Calculated properties

When monoclinic strontium zirconium ruthenium oxide (Sr₂ZrRuO₆) in C2/m is calculated with MACE-MPA-0 (machine-learned potential), the GH is 62.36 GPa, the modulus of elasticity (Hill average) is 161.2 GPa, the maximum zone-centre vibrational frequency of the computational cell is 622.5 1/cm, the νH is 0.292, the polycrystalline longitudinal sound velocity is 6.064 km s⁻¹ and the transverse elastic wave velocity in the polycrystal is 3.285 km s⁻¹.

When cubic sodium silver iodide (NaAg₃I₄) in P-43m is calculated with RPBE, the bulk modulus is 17 GPa.

When trirutile MgBi₂O₆ is calculated with SevenNet-l3i5 (machine-learned potential), the ΔEf is -1.2 eV per atom.

When a (110)-oriented surface of tetragonal lanthanum iridium arsenide (LaIr₂As₂) in P4/nmm (6.5 Å film) is calculated with PET-OMAD-S (machine-learned potential), the E_surf is 1.0 J/m2.

We ran r2SCAN meta-GGA on neutral Ge on the Ni site in rhombohedral ruthenium nickel germanide (RuNiGe₄) in R-3m (24-atom cell) and found that its electronic DOS in a window of about ±0.4 eV centered on the Fermi energy is 0.423 states/eV per atom.

We ran DFT (PBE) on a (001)-oriented surface of cubic strontium (Sr) in Fm-3m (18.0 Å film) and found that its WF is 2.5 eV. Measurements on Sr (Fm-3m) find a work function of 2.6 eV (value at 0 K).

We ran r2SCAN meta-GGA on the (100) surface of rutile SnO2 in P42/mnm (9.5 Å film) and found that its valence band maximum below the vacuum level is 8.5 eV. Experiment gives SnO2 (P42/mnm) an ionisation energy of 7.9 eV (valence band maximum relative to vacuum).

We ran DFT (PBE) on a nanosheet of monoclinic vanadium tantalum telluride (VTaTe₄) in P2/m (1 layer) and found that its WF is 4.4 eV.

We ran DFT (PBE) on a neutral Te vacancy in a sheet of SnPtTeSSe2 (36-atom cell) (remark: doubtful) and found that its electron affinity χ is 4.6 eV.

We ran DFT (PBEsol) on a (010)-oriented surface of orthorhombic Au-Ag compound Au₂Ag in Immm (6.1 Å film) and found that its E_surf is 1.2 J/m2.

We ran DFT (PBE) on Nb at the Ta position in monoclinic Ta₂O₂F₃ in C2/c (1 in 8) and found that its lattice constant a is 13.11 Å, its b is 5.246 Å, its c lattice constant is 5.759 Å, its mean dopant-site bond length (CN = 6) is 2.119 Å and its ΔV_atom/V_atom is 0.171 %.

When a (100)-oriented surface of monoclinic iridium cobalt silicide (IrCoSi₂) in P2₁ (9.2 Å film) is calculated with DFT (PBE), the WF is 4.8 eV.

We ran DFT (PBEsol) on a neutral Te vacancy in a sheet of HfTe2 (36-atom cell, Hf-rich) and found that its ΔEf is 1.2 eV.

When a neutral In vacancy (site 4 of 4) in In2GaAs2Sb in P3m1 (36-atom cell) is calculated with DFT (PBEsol), the calculated energy gap between occupied and unoccupied states is 0.000 eV and the calculated maximum bandgap in the neighbourhood of the Fermi energy is 0.244 eV.

When a (001)-oriented surface of m-hafnium(IV) oxide (10.5 Å film) is calculated with DFT (PBE), the valence band maximum below the vacuum level is 7.2 eV.

We ran DFT-LDA on a sheet of HfZr3Sn4Te16 and found that its WF is 5.4 eV.